Within r2SCAN on a learned potential's geometries, an additional H atom in a-Cu60Zr40 (averaged over cells) (remark: a learned potential made the glass; too high, as those sites weren't relaxed in DFT) is found to have a median site-energy offset above the most stable site, excluding it of 0.78 eV.
Within r2SCAN on a learned potential's geometries, an additional Cl atom in a-TiN (averaged over cells) (remark: a learned potential made the glass; too high, as those sites weren't relaxed in DFT) is found to have a median site-energy offset above the most stable site, excluding it of 3.79 eV.
an additional O atom in a-Ni55W45 (averaged over cells) was studied in r2SCAN on a learned potential's geometries (remark: a learned potential made the glass; too high, as those sites weren't relaxed in DFT), where its median site-energy offset above the most stable site, excluding it equals 1.75 eV.
an additional Cl atom in a-Ti42C17N41 (averaged over cells) was studied in r2SCAN on a learned potential's geometries (remark: a learned potential made the glass; too high, as those sites weren't relaxed in DFT), where its median site-energy offset above the most stable site, excluding it equals 3.93 eV.